Computed values

[RPBE on rescaled r2SCAN geometries] NiAl in Pm-3m, free-standing 0.74 nm thick (111) film, 9 atomic layers, both faces Al-terminated, with 7.1 Cl atoms/nm² adsorbed in an ordered layer on the top face (remark: not checked against measurements): [E(slab + n Cl) − E(slab) − (n/2) E(Cl2)]/n without ZPE = -2.23 eV